Computed values

adlayer of EtCp on Al-terminated NiAl(100), 1.0 nm² cell by rev-vdW-DF2 (remark: not checked against measurements; at best metastable in rev-vdW-DF2; a forced packing, past saturation) → ΔE$_{f}$ per adsorbate at 5.0 nm^-2 vs. CH$_{4}$(g) and H$_{2}$(g), mean 6.41 eV